DFT results

niobium-doped WS2 with a dopant concentration of 10^20.7 cm⁻³, grown at 1050 °C and anion share 0.87; VASP (PBEsol with hybrid band edges) (remark: an upper limit); log₁₀(compensating charge density/cm⁻³): 12